The initial uptake of MoO2Cl2 with no inhibitor on bare Mo(110) versus amorphous InGaZnO4 with 6.9 OH per nm² (precursor at 10 Pa) was studied in transition-state theory on r²SCAN+rVV10 (no better than guessing on published processes) (remark: this method missed its lab check on sticking probabilities; first steps on ideal surfaces, not a film's selectivity; one patch of a glass that a learned potential made; the slab has a lower form; this approach missed its lab check on selectivity; uptake on InGaZnO4 may be too high; uptake on Mo(110) may be too high), where its log10 of the uptake rate on Mo(110) over that on InGaZnO4 (250 °C) equals 0.0.

Within scalar-relativistic r²SCAN, the Ga–Sr pair (neutral atoms, isolated) (lowest electronic state found, unrestricted calculation) is found to have a net number of unpaired spins (2 Å apart) of 3, a net number of unpaired spins (2.2 Å apart) of 3, a net number of unpaired spins (2.4 Å apart) of 3 and a net number of unpaired spins (2.6 Å apart) of 3.

Within r²SCAN-D4//ωB97X-D3(BJ), the gas-phase dissociative ionization e⁻ + GaMe(Me-amd) → Ga(Me-amd) + CH3⁺ + 2 e⁻ (Me-amd: N,N'-dimethylacetamidinato) (remark: not checked against measurements) is found to have a thermochemical threshold energy at 0 K of 11.46 eV.

Within r²SCAN-D4/SMD//B3LYP-D4, the aqueous cleavage of the Sn-O bond of Sn(OH)3-OSi(OH)3 (a cluster model of a silicate of Sn) by acid hydrolysis with H3O⁺ (hydrolysis reaction, 3 additional explicit waters, etchant concentration 1 mol/L) (remark: this method missed its lab check; includes the metal's uptake of water; the metal may hold too few waters; forms with a further bridge, which can be much lower, were left out) is found to have a Gibbs energy of the reactant complex relative to the separated reactants (25 °C) of -46.4 kJ/mol, a Gibbs energy of the transition state relative to the separated reactants (Sn-O breaks, 25 °C) of -1.5 kJ/mol and a Gibbs energy of the product complex relative to the separated reactants (25 °C) of -17.3 kJ/mol.

Within r²SCAN+rVV10, a surface Hf atom (bonded to 6 O, and to F of the adsorbate; 1.9 Å below the adsorbate-free surface's top heavy atom) beside intact adsorbed CF4 on hydroxylated monoclinic HfO2(-111), with 2.3 terminal OH and 2.3 bridging OH per nm² (coverage 0.76 per nm²) is found to have a shortest bond length Hf-O of 1.98 Å, a longest bond length Hf-O of 2.24 Å and a bond length Hf-F (to the adsorbate) of 2.60 Å.

perovskite SrTiO3 with 1 Y for Ti and 1 Ta for Ti in 4 formula units (lowest arrangement found, stress-free, space group P1, pseudocubic axes a ≤ b ≤ c) was studied in PBEsol (remark: the same calculation in PBEsol on the r2SCAN+rVV10 structure missed its lab check), where its optical permittivity along a equals 5.03, its optical permittivity along b equals 4.89 and its optical permittivity along c equals 4.91.

Within r²SCAN on r²SCAN+rVV10 geometries, a surface O atom (bonded to 3 Zn; level with the surface's top heavy atom; one of 8 alike) of bare (10-10) facet of hexagonal wurtzite ZnO is found to have a Bader charge of O (ground state) of -1.22 e and a Bader charge of O (with the core hole, counting its charge) of -0.76 e.

interstitial H in amorphous InGaZnO4 (168-atom sample no. 5) was studied in HSE06 (relaxed in HSE06) + transition-state theory with r²SCAN prefactors (remark: a learned potential made the glass; the activation energy is too high, to judge by measurements), where its log10 of the defect's diffusivity in cm²/s (at 100 °C, Fermi level at the conduction band minimum, with trapping at charge -1) equals -18.0, its log10 of the defect's diffusivity in cm²/s (at 200 °C, Fermi level at the conduction band minimum, with trapping at charge -1) equals -14.7, its log10 of the defect's diffusivity in cm²/s (at 300 °C, Fermi level at the conduction band minimum, with trapping at charge -1) equals -12.5 and its log10 of the defect's diffusivity in cm²/s (at 400 °C, Fermi level at the conduction band minimum, with trapping at charge -1) equals -10.9.

CH3 adsorbed on Ni(111) was studied in optB88-vdW//rev-vdW-DF2 (remark: the same calculation in rev-vdW-DF2 missed its lab check), where its adsorption energy (negative if bound) equals -2.07 eV and its formation energy (against CH4(g) and H2(g)) equals 0.34 eV.

A Mo atom (bonded to 2 O and 2 Cl, and to N of the surface) of intact adsorbed MoO2Cl2 on adsorbate-free cubic-phase TaN(100) with structural distortion (coverage = 0.65/nm2) was studied in r²SCAN+rVV10 (remark: the thin slab distorts; the surface is metastable, as it has a lower form), where its bond length Mo-O equals 1.95 Å, its bond length Mo-Cl equals 2.58 Å, its bond length Mo-N (to the surface) equals 2.13 Å and its height above the adsorbate-free surface's top heavy atom equals 1.4 Å.

Within r2SCAN, an In atom (bonded to 5 O; 2.12 Å from the defect) at an O vacancy (charge +2; the missing O was bonded to 4 In; nearest metals In at 1.7 Å, In at 2.1 Å, In at 2.3 Å, In at 2.5 Å and Zn at 3.2 Å) in a-InGaZnO (In:Ga:Zn = 5:1:6) (remark: such values missed their lab check, which had only other elements; a learned potential made the glass; includes a lasting rearrangement of the glass) is found to have a quadrupole coupling C_Q of ¹¹⁵In of 189 MHz and a field-gradient asymmetry η of 0.12.

Within r²SCAN+rVV10, P42/nmc-phase Hf₀.₅Zr₀.₅O₂ (tetragonal) (no applied stress, one SQS realization with cell contents Hf₁₆Zr₁₆O₆₄) is found to have a density of 8.328 g/cm³ and an effective polar phonon frequency of 178 cm-1.

wurtzite GaN in which Be replaces 8.33% of the cations and O replaces 8.33% of the anions (σ = 0, monodomain, single SQS configuration, Ga₄₄Be₄N₄₄O₄) was studied in r²SCAN+rVV10 (remark: not checked against measurements), where its elastic constant C11 equals 320 GPa, its elastic constant C12 equals 112 GPa, its elastic constant C13 equals 88 GPa, its elastic constant C33 equals 393 GPa and its elastic constant C44 equals 92 GPa.

CsCl-type FeTi (structure optimized with r2SCAN) was studied in r²SCAN + Boltzmann transport with a constant mean free path (remark: this method missed its lab check; the bands' parts of the mean Hall coefficient nearly cancel, so unequal scattering could change even its sign), where its ordinary weak-field Hall coefficient at 295 K (negative if electron-like) equals 3.31 ×10⁻¹⁰ m³/C.

Cr on Mo's site beside an adatom of H in free-standing monolayer 2H-MoS2 was studied in rev-vdW-DF2 (remark: not checked against measurements), where its binding energy (positive if they attract) (between neutral defects) equals 0.55 eV.

Cl⁺ elimination from GeF₂Cl₂⁺ in vacuum to yield GeF₂Cl was studied in ωB97M-V//ωB97X-D3(BJ) (remark: not checked against measurements), where its dissociation energy at 0 K equals 4.81 eV.